Task: estimate the DFT-r2SCAN result for the (110) surface of RuO2 (space group C2/m) (9.0 Å film).
Answer: surface energy 1.8 J/m2

Q: What does DFT-PBEsol give for monoclinic ordered Hf0.5Zr0.5Mo2O8 (space group C2)?
A: The mean electron effective mass is 1.60 m_e.

Q: What does MACE-MPA-0 (machine-learned potential) give for monoclinic SrCuInSe3 (0 1 0) (space group P21/m) (8.1-Å-thick slab)?
A: The surface energy is 0.3 J/m2.

Task: estimate the TM result for cubic SrAgBi (1 1 0) (space group F-43m) (5.0-Å-thick slab).
Answer: ionization energy 3.4 eV

Q: What does DFT-r2SCAN give for orthorhombic BaSe3 (0 0 1) (space group Cmcm) (11.7-Å-thick slab)?
A: The surface energy is 0.2 J/m2.

Task: estimate the DFT-PBEsol result for triclinic Li2TlMnBr6 (space group P-1).
Answer: calculated widest gap near the Fermi level 0.487 eV and calculated gap between filled and empty levels 0.000 eV

Task: estimate the DFT-r2SCAN result for LiSc2NbN4 (space group Fmm2).
Answer: calculated band gap 1.0 eV

Task: estimate the DFT-r2SCAN result for trigonal Fe3Co2Pt (space group P-3m1).
Answer: calculated band gap 0.0 eV